Calculated properties

WMoN2 (space group P3m1); SevenNet-0 (machine-learned potential); softest optical mode frequency at q = 0 (negative if unstable): 35.18 cm-1
InGa₅As₆ (space group P31m); GGA-PBEsol; softest optical mode frequency at q = 0 (negative if unstable): 50.83 cm-1